First-principles data

Calculations on NbZrN$_{2}$ (space group P4/mmm, tetragonal) with PET-OMat-S (machine-learned potential) (remark: without LO-TO splitting) yield a top optical phonon of 468 cm-1.

Calculations on VHf$_{5}$C$_{4}$ (space group P-3m1, trigonal) with PET-OMat-S (machine-learned potential) (remark: without LO-TO splitting) yield a top optical phonon of 636 cm-1.

With GGA-PBEsol, we obtain for BiTlSe2 (space group R-3m) (remark: without LO-TO splitting) a top optical phonon of 144 cm-1.

Calculations on ZnCd$_{3}$Se$_{4}$ (space group Cm, monoclinic) with Stillinger-Weber (force field) (remark: without LO-TO splitting) yield a top optical phonon of 305 cm-1.

With vdW-DF-cx, we obtain for WC-type NbN (space group P-6m2) (remark: without LO-TO splitting) a top optical phonon of 552 cm-1.

With PBE+D3(BJ), we obtain for HgZnS2 (space group P3m1) (+0.5% biaxial strain in the (10-10) plane) (remark: without LO-TO splitting) a top optical phonon of 326 cm-1.

Calculations on Rb$_{4}$PF (space group P-6m2, hexagonal) with PET-MAD-S 1.6 (machine-learned potential) (remark: without LO-TO splitting) yield a top optical phonon of 191 cm-1.

Calculations on Mo$_{2}$WSi$_{6}$ (space group C222, orthorhombic) (+1% uniaxial strain along [100]) with PET-MAD-S 1.6 (machine-learned potential) (remark: without LO-TO splitting) yield a top optical phonon of 417 cm-1.

With MACE-MPA-0 (machine-learned potential), we obtain for MgHgSeTe (space group R3m) (-1.5% uniaxial strain along [1-100]) (remark: without LO-TO splitting) a top optical phonon of 225 cm-1.

With SevenNet-0 (machine-learned potential), we obtain for Mn$_{2}$SSe (space group R-3m, rhombohedral) (+1.5% biaxial strain in the (0001) plane) (remark: without LO-TO splitting) a top optical phonon of 227 cm-1.

With GGA-PBE, we obtain for ZnTiIr2 (space group Fm-3m) (-1.6% biaxial strain in the (111) plane) (remark: without LO-TO splitting) a top optical phonon of 254 cm-1.

Calculations on CuAu-ordered Ga$_{2}$PAs with GGA-PBEsol (remark: without LO-TO splitting) yield a top optical phonon of 344 cm-1.